DFT results

compound	space group	system	method	remark	result
N2O(ads) on surface-fluorinated α-phase Al2O3(0001) with 15.3 bridging F per 100 Å²	-	molecular adsorbate, areal density 0.73 nm⁻²	RPBE-D3//r2SCAN+rVV10	not checked against measurements	adsorption energy (negative if bound) -0.16 eV
excess hydrogen atom in a-Ni50Zr50	-	in one cell, at the highest saddle of the easiest endless path, with nearby atoms Ni 1.65, Zr 2.06, Zr 2.08, Zr 2.14 Å away, without zero-point energy	RPBE on rescaled r2SCAN geometries	the same calculation in r2SCAN missed its lab check on diffusion barriers; for H in metallic glasses such barriers are mostly above the measured ones; a learned potential made the glass	activation energy of permeation (per atom, from H2 gas) -0.06 eV
dipolar dissociation (DD) channel e⁻ + OsOF4 → F⁻ + [OsOF3]⁺ + e⁻ (gas phase)	-	-	B2GP-PLYP-D3(BJ)//ωB97X-D3(BJ)	not checked against measurements	thermochemical threshold energy at 0 K 10.87 eV
Ge(100) slab with HBr uptake of 4.7 molecules per square nanometre, built from the bare p(2×2) surface with buckled dimers	-	1.28 nm² supercell	rev-vdW-DF2//r2SCAN+rVV10	a rebuilt layer, which a real surface needn't reach; r2SCAN+rVV10 missed its lab check on level shifts	shift of the vacuum level from the unmodified surface (against the potential deep in the slab) 0.91 eV
Ru thermal ALD on Ru(10-15) with RuO4 as the precursor and HCOOH as the co-reactant	-	doses: 10 Pa for 2 s then 100 Pa for 10 s, with 5 s purges	a mean-field microkinetic model on RPBE//rev-vdW-DF2 (worse than guessing on published processes)	this model missed its lab check; every site acts as a step edge in the model; etching; that may be false, as this functional puts deposition too far uphill; etching may be this functional's error	net Ru growth per cycle (300 °C) -3.0 atoms/nm²; net Ru growth per cycle (400 °C) -58 atoms/nm²
Co-doped polar orthorhombic ZrO2 (Pca2₁) with Co on 6.25% of cation sites and charge-compensating vacancies on 3.12% of O sites	-	no applied stress, one SQS realization with cell contents Zr30Co2O62	r2SCAN+rVV10	-	density 5.894 g/cm³; effective polar phonon frequency 300 cm-1
CH3C(CH2)(CH3)N* → CH3C(CH3)N* + CH2* on Si-terminated TaSi2(10-12)	-	-	r2SCAN+rVV10//rev-vdW-DF2	the same calculation in rev-vdW-DF2 missed its lab check; the barrier may be far too high, as the path may not begin at the reactant's lowest pose	activation barrier from the adsorbed reactant 1.43 eV
cubic Y2O3	No. 206	F_{O}, charge 0, spin 1/2, about C1 symmetry, nucleus: Y with 5 O at 2.21 to 2.37 Å and 1 F at 2.60 Å, with the most spin	PBEsol on HSE06 geometries	this charge is never the stable one	net spin on the atom (in its Voronoi cell) 0.208 electrons
gas-phase dissociation NsBu2 → CH3CH2CH(CH3)N + CH3CHCH2CH3	-	parent molecule: di-sec-butylaminyl radical	r2SCAN-D4//ωB97X-D3(BJ)	not checked against measurements	bond dissociation energy at 0 K 2.92 eV
8-formula-unit anatase TiO2 supercell with 1 Si substituted for Ti	-	(101)-oriented film under +2% biaxial strain, space group Cm	HSE06 on r2SCAN+rVV10 geometries	not checked against measurements	calculated band gap 3.4 eV
gas-phase conversion of Ir(acac)(cod) to IrH(SiH3)(acac)(cod) via oxidative addition of SiH4	-	acac: acetylacetonate, cod: 1,5-cyclooctadiene	transition-state theory with Eckart tunneling on ωB97M-V//ωB97X-D3(BJ)	this method missed its lab check on rates; may be far slower at low pressure	log10 of the rate constant in cm³ molecule⁻¹ s⁻¹ (100 °C, high-pressure limit) -17.7; log10 of the rate constant in cm³ molecule⁻¹ s⁻¹ (200 °C, high-pressure limit) -16.9; log10 of the rate constant in cm³ molecule⁻¹ s⁻¹ (300 °C, high-pressure limit) -16.3; log10 of the rate constant in cm³ molecule⁻¹ s⁻¹ (400 °C, high-pressure limit) -15.9
gas-phase reaction SiH(NMe2)3 + NH3 → SiH(NH2)(NMe2)2 + HNMe2	-	-	PBE0-D3(BJ)	not checked against measurements	reaction enthalpy at 298 K 4.8 kJ/mol; reaction entropy at 298 K and 1 bar 24 J/(mol K)